First-principles data

Crystal & System & Method & Remark & Thermodynamic threshold energy at 0 K [eV] \\
\hline
gas-phase dissociative electron attachment e⁻ + AlH(tBu) → AlH⁻ + tBu & - & CCSD(T)//ωB97X-D3(BJ) & not checked against measurements & 1.21 \\
gas-phase DEA reaction WCl$_{4}$Br + e⁻ → WCl$_{4}$⁻ + Br & - & ωB97M-V//ωB97X-D3(BJ) & not checked against measurements; far from the other functionals & -0.37 \\
gas-phase dissociative ionization e⁻ + c-C3F6 → C3F5 (SMILES F[C]1C(F)(F)C1(F)F) + F⁺ + 2 e⁻ & parent molecule: hexafluorocyclopropane & ωB97M-V//ωB97X-D3(BJ) & - & 22.44 \\
gas-phase electron-impact dissociative ionization e + SbClBr → SbCl⁺ + Br + 2e & - & ωB97M-V//ωB97X-D3(BJ) & not checked against measurements & 10.97 \\